adsorbate-free Ru(0001), surface Ru atom (bonded to 9 Ru, and to Ta of the adsorbate; level with the adsorbate-free surface's top heavy atom) beside intact adsorbed TaF5, at a coverage of 0.99/nm² by r²SCAN on r²SCAN+rVV10 geometries → Q_Bader of Ru (ground state) -0.33 e, Bader charge on core-ionised Ru, counting the hole's positive charge -0.58 e